Simulation summary

Task: estimate the GGA-PBEsol result for HfGe3Si4O16 (P1).
Answer: volume 16.5 Å³/atom

Q: What does HSE06@PBE give for a 2D form of litharge (lead monoxide) (1 monolayer)?
A: The electron affinity is 1.81 eV.